Task: estimate the PBEsol result for BaSe2S (P-42_1m) (remark: doubtful).
Answer: static relative permittivity 14.4

Q: What does PBEsol give for GaScRbF7 (Amm2)?
A: The static relative permittivity is 10.4.

Task: estimate the PBEsol result for WNa2O4 (R-3).
Answer: static relative permittivity 4.3
In experiments on WNa2O4 (Fd-3m), the static permittivity is 5.7 (ceramic, microwave frequency, cold sintered, optimised sintering and heat treatment).

Q: What does PBEsol give for ordered SrIn1.5Ga0.5O4 (R-3m)?
A: The static relative permittivity is 10.9.

Q: What does PBEsol give for ZrAg3NaSe2S2 (Cmm2)?
A: The static relative permittivity is 7.6.

Task: estimate the PBEsol result for UCsO3Br (P2_1/m).
Answer: static relative permittivity 10.3

Q: What does PBEsol give for Cs2NiH4 (I4/mmm)?
A: The static relative permittivity is 6.6.

Q: What does PBEsol give for YScAlInN4 (Cm)?
A: The static relative permittivity is 45.7.

Task: estimate the PBEsol result for Bi2CuRb2Cs3 (R-3m) (remark: doubtful).
Answer: static relative permittivity 15.4

Q: What does PBEsol give for Ag2MgSiTe4 (I-42m) (remark: doubtful)?
A: The static relative permittivity is 12.1.

Task: estimate the PBEsol result for BaHBr2 (P2/m).
Answer: static relative permittivity 8.6

Task: estimate the PBEsol result for Sn4S7O (R3m) (remark: doubtful).
Answer: static relative permittivity 13.3

Q: What does PBEsol give for ordered NaBr0.75Cl0.25 (Pm-3m)?
A: The static relative permittivity is 7.1.

Task: estimate the PBEsol result for Be2MgSe3 (Cc).
Answer: static relative permittivity 8.2

Q: What does PBEsol give for Zn2CaCs2SeS3 (Cm)?
A: The static relative permittivity is 10.2.

Q: What does PBEsol give for Ag2Ga2GeO6 (C2/m) (remark: doubtful)?
A: The static relative permittivity is 9.0.

Task: estimate the PBEsol result for Hg3Pb2SnCa3O6Cl6 (Cm).
Answer: static relative permittivity 15.4

Task: estimate the PBEsol result for AgRbF2 (R-3m).
Answer: static relative permittivity 3.9

Task: estimate the PBEsol result for In2ZnSe3S (Cm) (remark: doubtful).
Answer: static relative permittivity 11.5

Task: estimate the PBEsol result for AgNa2Cl3 (I4/mmm).
Answer: static relative permittivity 8.3

Q: What does LDA give for rock-salt SrSe (Fm-3m)?
A: The static relative permittivity is 11.3.
Experimentally, SrSe (Fm-3m) has a static permittivity of 8.5.

Q: What does PBEsol give for HfZnN2 (R-3m)?
A: The static relative permittivity is 29.9.

Task: estimate the PBEsol result for Ga4Al2P5As (P1).
Answer: static relative permittivity 12.2

Task: estimate the SOGGA11 result for Sc2AsPO6 (R3m).
Answer: static relative permittivity 15.2

Q: What does PBEsol give for AlGaYN3 (Imm2)?
A: The static relative permittivity is 11.8.

Task: estimate the PBEsol result for Na2ScSbSe2S2 (P2/m).
Answer: static relative permittivity 33.2

Task: estimate the GAM result for ordered ZrRhSb0.25As0.75 (P-43m) (remark: doubtful).
Answer: static relative permittivity 23.7

Task: estimate the PBEsol result for HfZnLi2S4 (P-42m).
Answer: static relative permittivity 8.0

Task: estimate the r²SCAN result for Zn5MgGe3O12 (P1).
Answer: static relative permittivity 7.5

Task: estimate the PBEsol result for CuNaRbP (P2_1/m) (remark: doubtful).
Answer: static relative permittivity 12.6

Task: estimate the PBEsol result for AlKSeTe (I2_12_12_1).
Answer: static relative permittivity 9.7

Q: What does SG4 give for SrLi2Se2 (P-3m1)?
A: The static relative permittivity is 9.4.